Calculations on one CO molecule in a-TiSi$_{2}$O$_{6}$ (at one cell's lowest site, centred 3.06 Å from the nearest atom of the undisturbed glass, closest contact C to O 2.88 Å, at rest) with r2SCAN+rVV10 (remark: a learned potential made the glass) yield a maximum guest harmonic frequency in the frozen-host approximation of 2170 cm-1, a 2nd highest harmonic frequency from the guest-only partial Hessian of 200 cm-1, a 3rd largest harmonic wavenumber of the guest species with the host immobilized of 110 cm-1, a 4th highest guest harmonic frequency in the frozen-host approximation of 110 cm-1, a 5th highest guest harmonic frequency in the frozen-host approximation of 70 cm-1 and a 6th highest guest harmonic frequency in the frozen-host approximation of 40 cm-1.
Calculations on one CH4 molecule in amorphous GeS2 (at one cell's lowest site, centred 3.81 Å from the nearest atom of the undisturbed glass, closest contact H to S 3.12 Å, at rest) with r2SCAN+rVV10 (remark: a learned potential made the glass) yield a 7th highest guest harmonic frequency in the frozen-host approximation of 1310 cm-1, a 8th highest guest harmonic frequency in the frozen-host approximation of 1310 cm-1, a 9th highest guest harmonic frequency in the frozen-host approximation of 1300 cm-1, a 10th highest guest harmonic frequency in the frozen-host approximation of 130 cm-1, a 11th highest guest harmonic frequency in the frozen-host approximation of 130 cm-1 and a 12th highest guest harmonic frequency in the frozen-host approximation of 80 cm-1.
Calculations on one HF molecule in Si$_{52}$N$_{56}$H$_{16}$ model of Si-rich a-SiN:H with 13% hydrogen content (at one cell's lowest site, centred 1.1 Å from the nearest atom of the undisturbed glass, closest contact H to N 1.57 Å, at rest) with r2SCAN+rVV10 (remark: the glass is a bond-switching model; for the intact gas, which may also react with the glass) yield a maximum guest harmonic frequency in the frozen-host approximation of 2590 cm-1, a 2nd highest harmonic frequency from the guest-only partial Hessian of 1000 cm-1, a 3rd largest harmonic wavenumber of the guest species with the host immobilized of 980 cm-1, a 4th highest guest harmonic frequency in the frozen-host approximation of 270 cm-1, a 5th highest guest harmonic frequency in the frozen-host approximation of 150 cm-1 and a 6th highest guest harmonic frequency in the frozen-host approximation of 90 cm-1.
With r2SCAN+rVV10, we obtain for one CO2 molecule in a-GeSe$_{2}$ (at one cell's lowest site, centred 2.96 Å from the nearest atom of the undisturbed glass, closest contact O to Se 3.05 Å, at rest) (remark: a learned potential made the glass) a maximum guest harmonic frequency in the frozen-host approximation of 2390 cm-1, a 2nd highest harmonic frequency from the guest-only partial Hessian of 1350 cm-1, a 3rd largest harmonic wavenumber of the guest species with the host immobilized of 610 cm-1, a 4th highest guest harmonic frequency in the frozen-host approximation of 590 cm-1, a 5th highest guest harmonic frequency in the frozen-host approximation of 160 cm-1 and a 6th highest guest harmonic frequency in the frozen-host approximation of 120 cm-1.
With r2SCAN+rVV10, we obtain for one NH3 molecule in a-GeO$_{2}$ (at one cell's bottleneck, in a ring of 7 Ge and 7 O atoms, centred 1.79 Å from the nearest atom of the undisturbed glass, closest contact H to O 1.69 Å, at the transition state) (remark: a learned potential made the glass; a lower path may be missing) a 7th highest guest harmonic frequency in the frozen-host approximation of 980 cm-1, a 8th highest guest harmonic frequency in the frozen-host approximation of 860 cm-1, a 9th highest guest harmonic frequency in the frozen-host approximation of 530 cm-1, a 10th highest guest harmonic frequency in the frozen-host approximation of 440 cm-1 and a 11th highest guest harmonic frequency in the frozen-host approximation of 200 cm-1.
With r2SCAN+rVV10, we obtain for one N2 molecule in amorphous MgSiO3 (at one cell's lowest site, centred 2.3 Å from the nearest atom of the undisturbed glass, closest contact N to Mg 2.39 Å, at rest) (remark: a learned potential made the glass; bonds of the glass change) a maximum guest harmonic frequency in the frozen-host approximation of 2480 cm-1, a 2nd highest harmonic frequency from the guest-only partial Hessian of 290 cm-1, a 3rd largest harmonic wavenumber of the guest species with the host immobilized of 230 cm-1, a 4th highest guest harmonic frequency in the frozen-host approximation of 190 cm-1, a 5th highest guest harmonic frequency in the frozen-host approximation of 180 cm-1 and a 6th highest guest harmonic frequency in the frozen-host approximation of 120 cm-1.